crystal; symmetry; theory; result
LaAgTe2 (lanthanum silver telluride); P-3m1, No. 164; r2SCAN; calculated Eg^dir 1.31 eV
Fe3CrO6 (iron chromium oxide); R-3, No. 148; HSE06; "calculated Eg^dir 2.99 eV; ρ 5.27 g/cm3; energy relative to competing phases 4 meV atom⁻¹"